With r2SCAN, we obtain for cubic Rb3CrH6 [No. 225] a lowest zone-centre optic mode frequency (negative when imaginary) of 70.52 cm⁻¹.
Calculations on monoclinic Cr3Pd7 [No. 12] (FM) with PBEsol yield a formation enthalpy of 0.00 eV/atom.
Calculations on orthorhombic Pt4SiGe3 [No. 25] with PBEsol yield a volume per atom of 19.6 A^3/atom.
With r2SCAN, we obtain for SrCa2MoN4 [Pmn21] (at 8 GPa) a calculated direct band gap of 2.971 eV.
Calculations on LiYbAg2P2 [P-3m1] with LDA (remark: doubtful: differences from other cells or methods may come from unequal k-meshes, smearings or other settings) yield a formation enthalpy of -0.69 eV/atom.
Calculations on rhombohedral Ga3Al2P4As [No. 160] with SOGGA11 yield a harmonic mean of the directional hole effective masses of 0.238 m_e.
With PET-OMat-S (machine-learned potential), we obtain for tetragonal Mo4Zr [No. 87] a volume per atom of 16.8 A^3/atom.
Calculations on orthorhombic Zr3Hf2TiGe2P [No. 40] with r2SCAN yield an average DOS within approximately ±0.4 eV of the Fermi level of 0.398 states/eV per atom and an E_rel (reference: Amm2 ordering, 67% unlike pairs) of 3.591 meV/atom.
Calculations on MgPbZn2Se2S2 [Cm] (on the lattice of MgHgZn2Se2S2) with optB86b-vdW yield a calculated electronic band gap of 0.83 eV.
Calculations on SiO2 [C2/m] with PBEsol yield a K0 of 239 GPa. When SiO2 (amorphous, fused silica) is measured, the bulk modulus is 36.6 GPa.
With PBEsol, we obtain for monoclinic AlSb (aluminum antimonide) [No. 8] a formation enthalpy of 0.14 eV/atom. Experiment gives AlSb (zincblende, F-43m) a formation enthalpy of -50.2 kJ/mol (300 K).
With PBEsol, we obtain for tetragonal MnFeZrGe2 [No. 119] a unit-cell parameter a of 3.747 Å, a c-axis lattice parameter of 10.57 Å, a mass per unit volume of 7.774 g cm⁻³, an average nearest-neighbour interatomic distance of 2.468 Å, a minimum first-shell distance around Mn of 2.356 Å and a largest Mn–ligand distance in the first coordination shell of 2.649 Å.